Simulation summary

r2SCAN on HSE06 geometries run on hexagonal gallium nitride, Li_{Ga}, charge +1, spin 3/2, about Cs symmetry, nucleus: Ga with 4 N at 1.93 to 1.95 Å, 1.95 Å from the atom with the most spin, mean of 2 alike (remark: a lower, rearranged state exists; the ground state is unsure; the isotropic part lacks core polarization; in a test radical the isotropic part was over 25% off the all-electron value) finished: ⁶⁹Ga isotropic hyperfine coupling = -37.6 MHz, anisotropic part (A∥ − a_iso)/2 of the ⁶⁹Ga hyperfine interaction = 0.89 MHz